DFT results

Within r2SCAN, the (100) surface of CsK2Au2 (Cmc21) (5.1 Å film) is found to have a mean distance to the nearest neighbour of 3.167 Å, a distance between the film's outermost nuclei of 4.186 Å and a shortest distance between two atoms of 2.828 Å.
SrLa3Al8 (Cm, no. 8) was studied in PBEsol, where its density of states within about 0.4 eV of the Fermi level equals 0.564 states/eV per atom.